Simulation summary

Within r²SCAN, LaCaBa2 (space group P4mm, #99) is found to have a logarithmic derivative of the magnetic moment with respect to volume of 0.72 and an inverse volume compressibility of 11.5 GPa. Within r2SCAN+rVV10, CuGdSrSe3 (space group Pnma, #62) is found to have a bulk modulus B0 of 53 GPa. Within r²SCAN, Sn5(PO4)6 (space group R-3) is found to have a mh (∥ ab) of 9.6 m_0 and a mh* along c of 1.4 m_0. Within r2SCAN+U, MnAgO3 (space group Im-3, #204) is found to have a magnitude of e²qQ/h at the O site of 7.73 MHz and a highest nuclear quadrupole resonance frequency of oxygen of 2.31 MHz. Ta2CaO6 (space group Fm-3m, #225) was studied in r²SCAN, where its formation energy equals -3.17 eV per atom. VNa2Cl5 (space group C2/m, #12) was studied in r2SCAN+U+rVV10 shifted to the HSE06 gap, where its nb(589 nm) equals 1.69, its RI (589 nm, ⊥ bc plane) equals 1.78 and its refractive index along the c axis at 589 nm equals 1.81. Within r²SCAN, LaMnRhSi2 (space group I-4m2) is found to have a logarithmic derivative of the magnetic moment with respect to volume of 0.77 and an inverse volume compressibility of 118 GPa. Within r2SCAN+rVV10, ordered In0.25Ga0.75Sb (space group P-43m, #215) is found to have a number of electrons in occupied 5s states per Sb atom of 1.4, a centroid of the occupied Sb 5s PDOS (E_VBM = 0) of -9.61 eV, a number of electrons in occupied 5p states per Sb atom of 3.4 and a centroid of the occupied Sb 5p PDOS (E_VBM = 0) of -2.92 eV. Within r2SCAN+rVV10, C18H12N2O6 (space group P-1, #2) is found to have a shortest C–H bond length of 1.08 Å, a shortest O–N bond length of 1.23 Å, a shortest C–O bond length of 1.36 Å and a smallest carbon–carbon separation d_min of 1.38 Å. Zn6Pt3Ba2 (space group P-62m, #189) was studied in r²SCAN, where its width of the energy range where the principal components of Re ε differ in sign equals 0.00 eV and its mean imaginary dielectric constant ε₂ due to interband transitions at wavelengths of 800 to 2500 nm equals 35. Sn2NpGaBr8 (space group P2/m, #10) was studied in r2SCAN+rVV10, where its Np-site μ_spin magnitude (incl. SOC) equals 3.62 Bohr magnetons. K4ZnAs2 (space group R-3m) was studied in r2SCAN+rVV10 shifted to the HSE06 gap, where its long-wavelength refractive index equals 2.27, its high-frequency dielectric constant ε∞ equals 5.14, its optical constant n at 589 nm equals 2.72, its static electronic birefringence equals 0.514, its Δn at 589 nm equals 0.803 and its direct absorption onset at α = 1 μm⁻¹ equals 2.16 eV. SrRh2Ga2 (space group Fddd) was studied in r²SCAN, where its G equals 33.5 GPa, its tensile modulus equals 88.9 GPa, its Poisson's ratio equals 0.33, its ρ equals 7.06 g/cm^3, its inverse volume compressibility equals 82.0 GPa and its universal anisotropy index (5G_V/GR + KV/KR − 6) equals 0.45. Within r2SCAN+rVV10, ULiI6 (space group P-31m, #162) is found to have a conduction-band effective mass of 6.00 m_0. Ca2CrZrO6 (space group P21/c) was studied in r2SCAN+U shifted to the HSE06 gap, where its calculated onset–gap separation (E_onset − E_gap) equals 0.24 eV, its direct absorption onset at α = 10 μm⁻¹ equals 2.65 eV, its α_dir(589 nm) equals 0.00 per μm and its theoretical maximum power conversion efficiency of a 0.5 μm thick solar cell from direct absorption equals 9.6 %. CdHgGe2O6 (space group C2/c, #15) was studied in r²SCAN, where its volume equals 13.8 Å^3/atom.